crystal & case & theory & remark & result \\
\hline
gas-phase reaction CoCp(CO)2 + Si(OH)(NH2)3 → Co(OSi(NH2)3)(CO)2 + CpH & second reactant: a molecular model of a silanol on nitride; surface modeled: silicon nitride & r2SCAN-D4//ωB97X-D3(BJ) & not checked against measurements; another of the model's groups binds in the highest saddle, which may lie too low; part of the path wasn't followed, so the barrier may be higher & activation enthalpy at 298 K relative to the separated reactants on the singlet surface 113.9 kJ mol⁻¹ \\
Rh(CH$_2$CHCH$_2$)$_3$_ads + H_ads → Rh(CH$_2$CHCH$_2$)$_2$_ads + CH$_3$CHCH$_2$_ads over MnP-type RhSi(011) with Si termination (cell axes b < a < c) & - & RPBE//rev-vdW-DF2 & this method puts whole depositions too far uphill & reaction energy with each species adsorbed separately -1.66 eV \\